First-principles data

CdPbPF (space group P4/nmm, tetragonal)
functional: r2SCAN0
theoretical band gap: 2.1 eV

ordered Zr0.25Ti0.75S2 (space group Cmmm, orthorhombic)
functional: DFT-PBE
lowest zone-center optical phonon frequency (negative if imaginary): 19.62 cm⁻¹